DFT results

## W on Ga's site near the interface of amorphous Al2O3 on β-Ga2O3(-201), depth 0.3 Å in β-Ga2O3 (from interface 1)
HISS results
remark: one site in one model; shallow levels aren't counted
stable charge with the Fermi level at the VBM of β-Ga2O3: 3 e
stable charge state at E_F = CBM of β-Ga2O3: 1 e

## H_i near a-SiO2 on β-Ga2O3(010), 0.6 Å from interface 2 in a-SiO2, bonded to 1 O for q = +1 and to 1 Ga for q = -1
HSE06 hybrid DFT results
remark: one site in one model; shallow levels aren't counted
stable charge with the Fermi level at the VBM of β-Ga2O3: 1 e
stable charge state at E_F = CBM of β-Ga2O3: -1 e